DFT results

When [Co(C<sub>2</sub>H<sub>7</sub>NO)<sub>2</sub>(H<sub>2</sub>O)<sub>2</sub>]2+ in water (octahedral, quartet, ligand bound by 2 alcohol OH and 2 amine N, protonated at coordinated alcohol O ×2; ligand, in any protonation state: ethanolamine) is calculated with ωB97M-V/SMD//B3LYP-D4 with no outer waters, the Wiberg bond order between cobalt and the ligand's amine nitrogen is 0.22, the lowest Wiberg bond order from Co to the ligand's alcohol OH is 0.13, the highest Wiberg bond order from Co to the ligand's alcohol OH is 0.14, the lowest Co–OH2 Wiberg bond index is 0.14 and the max. WBI(Co–OH2) is 0.16.